[DFT (r2SCAN)] interstitial O in the coincidence interface between N-terminated WC-type TaN(0001) and Si-terminated CoSi2(111), most stable interstitial site that displaces no host atom, one solute atom per 0.86 nm², matched at 7:12 surface cells, rotated by 10.9°, TaN strained by -2.2% and -2.2% (remark: not checked against measurements; an idealized interface, with no sites tried inside the TaN; a lower structure may exist; the clean interface may be only metastable): segregation energy from the CoSi2 lattice interior, interstitial reference site (negative = stable segregation) = -1.36 eV